- Co3NiBe2Si2 (Pn-3m): DFT (r2SCAN) bulk modulus 218 GPa
- Ag2CuSbSe4 (I-42m): r²SCAN+rVV10 density 5.88 g/cm^3, E_compound − E_competing phases 58 meV per atom, E_coh 3.14 eV/atom, DOS at the Fermi level 0.12 per eV per atom
- SnGe2O6 (P42/mnm), (101) surface: DFT (r2SCAN) surface energy σ 1.0 J/m^2
- Li2Pd2Be (Immm): DFT (r2SCAN) calculated band gap Eg 0.0 eV
- SrAgAsO4 (Cmcm): r²SCANh calculated band gap Eg 2.9 eV
- W25Mo3GeAs (P4mm): DFT (r2SCAN) volume per atom 16 A^3/atom
- scandium oxyiodide (ScOI) (P6cc): hybrid DFT (HSE06) formation energy per atom -2.6 eV/atom
- Ba-Pt compound Ba2Pt (Pnma), (201) facet: DFT (r2SCAN) work function φ 2.4 eV
- Zr12PdC8Sb8 (R-3m): DFT (r2SCAN) modulus of rigidity 45 GPa, elastic modulus (E) 116 GPa
- NH4Cd2F5 (Pmmn), F vacancy (V_F): the study of a defect in DD-RSH-CAM (with r²SCAN+rVV10's lattice and size correction) defect acceptor level above the VBM (DD-RSH-CAM) 8.08 eV
- Ca7Al4Ge6 (Cmmm): DFT-PBEsol modulus of rigidity 36 GPa, elastic modulus (E) 88 GPa
- NaLi3WO5 (P-1), (010) surface: DFT (r2SCAN) (remark: may be polar) surface energy σ 0.9 J/m^2
- La5Bi3O12 (lanthanum bismuth oxide) (P212121): r²SCAN+U density 7.02 g/cm^3, E_compound − E_competing phases 47 meV per atom
- Cs3Li2SiSe2 (P-42m): r²SCAN+rVV10 density 3.98 g/cm^3, E_compound − E_competing phases 37 meV per atom, E_coh 3.04 eV/atom
- Cu2InAlTe4 (I-42m), (001) surface: r²SCAN+rVV10 ionization potential 4.8 eV
- ordered Mg0.75Zn0.25In2S4 (P2/m): DFT (r2SCAN) donor level depth EC − ED (hydrogenic model) 13.1 meV, effective Bohr radius of a hydrogenic donor 41.2 Å, total (electronic + ionic) dielectric constant ε0 for screening of a point charge 13.3